Calculated properties

* cubic Au7Si (Fm-3m): MACE-MPA-0 (machine-learned potential) B0 127 GPa
* Ru2CuAl (P4/mmm): PET-OMAD-S (machine-learned potential) B0 216 GPa
* monoclinic ordered Cs0.5Rb0.5Al0.5In0.5O2 (P2/m): DFT-PBEsol B0 106 GPa
* tetragonal ordered In0.2Ga0.4Al0.4As (I-4m2): DFT-PBEsol B0 67 GPa
* CdZn3Hg2S5Se (Cm): PET-MAD-S 1.6 (machine-learned potential) B0 63 GPa
* tetragonal TlCuI4 (I-4): PET-OMat-S+D3(BJ) (machine-learned potential) B0 14 GPa
* cubic GaAuTi (F-43m): DFT (LDA) B0 145 GPa
* monoclinic Co3Ag2Ir (P2/m): DFT-PBEsol B0 188 GPa
* orthorhombic ordered Ba0.5Sr0.5Ir2Ge2 (Cmmm): DFT-r2SCAN B0 82 GPa
* rhombohedral SnPt3Sr2 (R-3m): PET-OMat-S (machine-learned potential) B0 95 GPa
* tetragonal ZnTiZr4 (P4/mmm): DFT-HSE06 B0 96 GPa
* cubic Cs2SiH6 (Fm-3m): AM05 B0 15 GPa
* hexagonal CuCaP (P6_3/mmc): DFT-r2SCAN B0 80 GPa
* orthorhombic Cu3Co6Nb2Ta (Immm): PET-OMat-S (machine-learned potential) B0 204 GPa
* monoclinic ordered YCuTe1.5S0.5 (Cm): PET-MAD-S 1.6 (machine-learned potential) B0 57 GPa
* hexagonal PdZrSi (P-62m): DFT-PBEsol B0 175 GPa